formula; space group; system; method; remark; result
CaSn4Te5 (calcium tin telluride); I4/m, No. 87; temperature: 600, bands: hse06, carriers: holes, doping: 19; strained cells' levels (r²SCAN, without spin-orbit coupling); -; holes' deformation potential 2.2 eV
BaBi3IO4Se; Pm, No. 6; -; r²SCAN; -; formation energy -1.50 eV per atom
intermetallic La4Pd3; I-43d, No. 220; -; r²SCAN; -; formation energy -0.71 eV per atom
NbGaSi (niobium gallium silicide); Cmcm, No. 63; gap: HSE06; Meep, on r²SCAN+D4; -; "mask's difference in best focus between two pitches 7.8 nm; contrast of the mask's dense lines 91.4 %"
strontium hexaaluminate; P6_3mc, No. 186; -; r²SCAN; -; formation energy -3.32 eV per atom
CsF9NaO2Y3; Ama2, No. 40; (001) face; r²SCAN+rVV10; -; surface energy 0.69 J/m²
PtSSi; P2_13, No. 198; carriers: both; PBEsol, with HSE06's band energies; -; "hole mobility from full matrix elements, along the best axis 510 cm²/(V s); weighted hole mobility, the mobility times the density-of-states mass to the power 3/2 810 cm²/(V s); momentum relaxation time of holes 110 fs; size of the Seebeck coefficient with 10¹⁸ holes per cm³, by that model 470 μV/K; acoustic phonons' share of the holes' resistance, to the nearest 5% 5 %; holes' density-of-states mass on HSE06's bands 1.36 mₑ"
Ba2Nd7P6 (barium neodymium phosphide); C2/m, No. 12; -; r²SCAN+rVV10; 4f moments left out; "largest atomic moment 0.08 μB; magnetisation 0.00 T; size of the spin polarisation at Fermi level 0.00 %; lead of parallel spins over the best other order -34 meV per magnetic atom"
K4Zn2Sn12Ge9 (potassium zinc tin germanide); P4_2/mmc, No. 131; (101) face; r²SCAN; may be polar; surface energy 0.62 J/m²
LaGaAlN3; Cc; -; r²SCAN; without LO-TO splitting; highest zone-center phonon 739 cm⁻¹
B5CMg3; P-62m, No. 189; spin-orbit: if heavy; r²SCAN; -; "phonon-limited resistivity at 300 K along the best direction in r2SCAN, with any correction for spin-orbit coupling 2.86 μΩ cm; ratio of the highest to the lowest resistivity by direction in r2SCAN, with any correction for spin-orbit coupling 1.25; phonon-limited resistivity at 77 K by Ziman's formula in r2SCAN, with any correction for spin-orbit coupling 0.07 μΩ cm; rise of the phonon-limited resistivity with temperature at 300 K in r2SCAN, with any correction for spin-orbit coupling 0.686 % per K; Drude lifetime of the electrons at 300 K in r2SCAN, with any correction for spin-orbit coupling 46.0 fs; plasma energy in r2SCAN, with any correction for spin-orbit coupling 5.68 eV"
LaSnSbO6; P312; -; r²SCAN; -; "shear modulus 58 GPa; Young's modulus 153 GPa"